[r²SCAN] N at the coincidence interface of Mo(110) with N-terminated WC-type TaN(0001), 1.05 nm² of interface per solute atom, surface cell ratio 15:14, relative rotation 0.4°, residual TaN strain 1.4% / -0.7% (remark: not checked against measurements; an idealized interface, with no sites tried inside the TaN; the fracture surfaces are metastable): free-surface segregation energy from an interstitial site in bulk Mo (negative if bound) (solute on the Mo fracture surface) = -2.63 eV
[r²SCAN] B at the bcc Mo Σ3(110) twist grain boundary, one segregated atom for every 0.84 nm² of boundary (remark: not checked against measurements): free-surface segregation energy from an interstitial site in bulk Mo (negative if bound) (solute at its most stable site on either fracture surface) = -1.71 eV
[r²SCAN] N at the Mo(110)/β-Si3N4(0001) coincidence interface, 1.05 nm² of interface per solute atom, surface cell ratio 15:2, relative rotation 19.5°, residual Si3N4 strain 3.6% / 1.5% (remark: not checked against measurements; an idealized interface, with no sites tried inside the Si3N4; the fracture surfaces are metastable; includes a transfer of charge that parted faces wouldn't have): free-surface segregation energy from an interstitial site in bulk Mo (negative if bound) (solute on the Si3N4 fracture surface) = 0.53 eV
[r²SCAN] H segregant at the Ti-terminated Mo(110)/TiN(111) coincidence interface, 0.98 nm² of interface per solute atom, surface cell ratio 14:13, relative rotation 0.8°, residual TiN strain 0.2% / -2.7% (remark: not checked against measurements; an idealized interface, with no sites tried inside the TiN): free-surface segregation energy from an interstitial site in bulk Mo (negative if bound) (solute on the Mo fracture surface) = -1.39 eV
[r²SCAN] C at the coincidence interface of Mo(110) with Al-terminated α-Al2O3(0001), one solute atom per 0.77 nm², matched at 11:4 surface cells, rotated by 7.1°, Al2O3 strained by 2.4% and -3.9% (remark: not checked against measurements; an idealized interface, with no sites tried inside the Al2O3; the cell's two interfaces act on each other across the thin layer): free-surface segregation energy from an interstitial site in bulk Mo (negative if bound) (solute on the Mo fracture surface) = -1.80 eV
[r²SCAN] solute H at the Mo(110)/bcc-Ta(110) CSL heterointerface, 1 solute per 0.63 nm², 9:8 surface unit cell match, twist angle 19.5°, Ta strain 1.1% and 1.1% (remark: not checked against measurements; an idealized interface, with no sites tried inside the Ta; an atom of the conductor has entered the other material): free-surface segregation energy from an interstitial site in bulk Mo (negative if bound) (solute on the Ta fracture surface) = -1.75 eV